First-principles data

Compound  Symmetry  Case  Method  Remark  Result
tetragonal Ti₃CrRu₄  P4/mmm  -  HSE06  -  calculated band gap 0.00 eV
O1-NiO2  P-3m1  -  HSE06+D3(BJ)  -  calculated largest Eg near the Fermi energy 2.576 eV; calculated ε(lowest unoccupied) − ε(highest occupied) 2.576 eV
orthorhombic Ti₄In  Immm  -  PET-MAD-S 1.6 (machine-learned potential)  -  cell volume per atom 18.0 Å³/atom
orthorhombic ytterbium(II) bromide  Pnnm  -  HSE06  doubtful: two programs disagree under PBEsol; 4f levels left out  calculated band gap 5.77 eV
trigonal CsGeSbBr₆  P312  -  PET-MAD-S 1.6 (machine-learned potential)  -  cell volume per atom 41.5 Å³/atom
rhombohedral NaCrSe₂  R3m  (112̄0) surface plane, slab thickness = 7.4 Å  rMS-RPBEl  doubtful: it includes the strain energy of another functional's geometry  E_surf 0.56 J m⁻²
orthorhombic Hf₂MoZn₂  Cmmm  -  r²SCAN  -  density of electronic states g(E) within roughly 0.2 eV on either side of the Fermi level 0.722 states/eV per atom
galena (PbS)  Fm-3m  (110) surface, 10.4 Å film  r²SCAN  -  mean nearest-neighbor separation 2.859 Å; separation of the film's two opposite outermost atomic planes 8.229 Å; minimum distance between any two atoms 2.821 Å
hexagonal LaIrSn  P6̄2m  -  r2SCAN+SOC  -  density of electronic states g(E) within roughly 0.2 eV on either side of the Fermi level 0.586 states/eV per atom
orthorhombic Y₃Pd  Pnma  (100) surface plane, slab thickness = 10.4 Å  PBEsol  -  vacuum work function 2.76 eV
orthorhombic Sc₈P₄Se₃S  Fmm2  -  SG4  doubtful: it includes the strain energy of another functional's geometry  formation energy from the elements -1.69 eV atom⁻¹
trigonal Ca₂Bi₂Se₅  P3̄m1  Mg replacing Bi (Mg_Bi), substitution level 1/8  LDA  doubtful: it includes the strain energy of another functional's geometry  substitution energy E_sub -0.91 eV
TmZnSn2  P4/nmm  -  HSE06  -  density of electronic states g(E) within roughly 0.2 eV on either side of the Fermi level 0.422 states/eV per atom; DOS spin polarization near EF -11.60 %; largest atomic spin magnetic moment 1.136 Bohr magnetons
Mn2AlGa5  C222  -  BLYP  -  magnetic moment 0.64 Bohr magnetons per atom
monoclinic BiSb₂GaTe₆  Cm  freestanding sheet, layer count 2  HSE03  -  calculated band gap 0.70 eV
orthorhombic NbVMo₃  Cmcm  (001) surface plane, slab thickness = 6.6 Å  HSE06  -  vacuum work function 4.70 eV